First-principles data

Compound & Space group & Method & Remark & B_0 [GPa] \\
\hline
Al2GaN3 & P-3m1 & PBEsol & - & 253 \\
In7As2Sb5 & R3m & MACE-MPA-0+D3(BJ) (machine-learned potential) & - & 47 \\
AgPt6Mg & No. 225 & PET-OMAD-S (machine-learned potential) & - & 225 \\
Cs2SrHgCl6 & Fm-3m & PET-MAD-S 1.6+D3(BJ) (machine-learned potential) & - & 28 \\
CoV3Ta2 & No. 166 & PBEsol & - & 226 \\
CuCo3Ca2 & No. 166 & PBEsol & - & 95 \\
AgPt2B & No. 164 & SevenNet-0 (machine-learned potential) & - & 100 \\
RuCrTiTa & No. 99 & MACE-MPA-0 (machine-learned potential) & - & 211 \\
Cu4SiGeSe6 & No. 8 & PET-OMat-S (machine-learned potential) & - & 62 \\
MoW2Si6 & No. 21 & r2SCAN & - & 232 \\
AgRuLa2 & No. 11 & PBEsol & - & 55 \\
AlLiS2 & No. 164 & PBEsol & - & 66 \\
Al2CuBa & No. 166 & PBEsol & - & 48 \\
PbPtF6 & No. 148 & PBEsol & - & 12 \\
PbSb2O6 & No. 12 & HSE06 & - & 92 \\
Zn3Ca2O5 & No. 166 & rigid-ion Morse (force field) & - & 149 \\
Ga2CaSe2Te2 & No. 66 & PBEsol & - & 34 \\
Ca4PBr5 & No. 12 & r2SCAN & - & 23 \\
ScLaCN2O2 & No. 156 & SevenNet-l3i5 (machine-learned potential) & - & 115 \\
CaNi2InZn2 & P-3m1 & MACE-MPA-0 (machine-learned potential) & - & 65 \\
AlIn5N5As & No. 156 & PBEsol & - & 116 \\
NbBrCl & No. 156 & LDA & - & 49 \\
Na3Sr2CaAsSb2 & Amm2 & PBEsol & - & 34 \\
V2Zn3CaO8 & No. 166 & PET-OMat-S (machine-learned potential) & - & 147 \\
Ti2Si5C7 & R3m & B3LYP & - & 197 \\
YInGa2N4 & I-4 & PBEsol & - & 150 \\
Ta3NbAsBi3 & Cm & PET-OMAD-S (machine-learned potential) & - & 128 \\
Au3AsSe4 & P-43m & PBEsol & - & 71 \\
InSiO3 & P-31m & HSE06 & - & 134 \\
Ti3C2N & No. 139 & SevenNet-l3i5 (machine-learned potential) & - & 249 \\
Ga5NiCoLa & No. 44 & SevenNet-l3i5 (machine-learned potential) & - & 92 \\
FeRuSc2 & No. 123 & HSE06 & doubtful & 112 \\